formula  space group  case  theory  remark  substitution energy [eV]
Ti3Al  P63/mmc  Cu substituting for Al, 1 in 12  AM05  doubtful: it includes the strain energy of another functional's geometry  1.46
Al₂GaZnMg  I4mm  indium substitutional on aluminum, 1 out of 10  DFT-r2SCAN  -  0.41